Computed values

OFR2 predicts that a neutral Ga vacancy (site 2 of 3) in Ga₃BN₂As₂ [Cm] (relative to the pure elements, supercell of 32 atoms) (remark: doubtful: it includes the strain energy of another functional's geometry) has a defect formation energy of 2.53 eV. SOGGA gives a neutral Rh-on-Al antisite in Ca2Rh3Al [R-3m] (24-atom cell, from the pure elements) (remark: doubtful: it includes the strain energy of another functional's geometry) a defect formation energy of 1.52 eV. GAM predicts that a neutral Sn vacancy (site 6 of 6) in Sn₆Ge₅Si [P3m1] (relative to the pure elements, supercell of 36 atoms) (remark: doubtful: it includes the strain energy of another functional's geometry) has a defect formation energy of -0.45 eV. PBEsol predicts that neutral interstitial Ag in Ca₂AgTeO₆ [P1] (relative to the pure elements, supercell of 30 atoms) has a defect formation energy of 0.82 eV. HSE06 gives a neutral P-on-Nb antisite (site 3 of 3) in Ta2Nb4As3P3 [C2] (36-atom cell, from the pure elements) (remark: doubtful: it includes the strain energy of another functional's geometry) a defect formation energy of 4.43 eV. HSE06 gives a neutral Te vacancy (site 3 of 5) in Cd₂Hg₄STe₅ [P3m1] (relative to the pure elements, supercell of 36 atoms) (remark: doubtful: it includes the strain energy of another functional's geometry) a defect formation energy of 2.61 eV. LDA predicts that a neutral Mg vacancy in MgY₂S₄ [Cmc2₁] (relative to the pure elements, supercell of 28 atoms) (remark: doubtful: it includes the strain energy of another functional's geometry) has a defect formation energy of 5.40 eV. rev-vdW-DF2 predicts that a neutral Cu vacancy (site 1 of 2) in Cu2HgBr3I [P1] (35-atom cell, from the pure elements) (remark: doubtful: it includes the strain energy of another functional's geometry) has a defect formation energy of -0.25 eV. BEEF-vdW gives a neutral Mo vacancy (site 1 of 5) in WMo₅N₃ [P3m1] (relative to the pure elements, supercell of 36 atoms) (remark: doubtful: it includes the strain energy of another functional's geometry) a defect formation energy of 2.02 eV. r2SCAN predicts that neutral H in an interstitial position in Cs₅F₄Cl [C2/m] (relative to the pure elements, supercell of 30 atoms) (remark: doubtful: it includes the strain energy of another functional's geometry) has a defect formation energy of 3.56 eV. PBEsol gives a neutral Ga vacancy (next to 4 As) in Ga₈P₃As₃Sb₂ [Amm2] (relative to the pure elements, supercell of 32 atoms) (remark: doubtful) a defect formation energy of 2.81 eV. HSE06 predicts that a neutral Ag interstitial in Ca2Ag3AlSn4 [P-4m2] (30-atom cell, from the pure elements) (remark: doubtful: it includes the strain energy of another functional's geometry) has a defect formation energy of 1.38 eV.